DFT results

crystal & symmetry & system & theory & closest hafnium–oxygen distance, charge state +1 [Å] & Hf dopant offset from the lattice site at q = +1 [Å] & closest hafnium–oxygen distance, charge state 0 [Å] & Hf dopant offset from the lattice site at q = 0 [Å] & closest hafnium–oxygen distance, charge state -2 [Å] & Hf dopant offset from the lattice site at q = -2 [Å] \\
\hline
Si$_{2}$ON$_{2}$ (disilicon dinitride oxide) & Cmc2$_{1}$, no. 36 & Hf-on-Si substitution (Hf$_{Si}$) & DD-RSH-CAM & 1.95 & 0.26 & 1.90 & 0.20 & 2.02 & 0.48 \\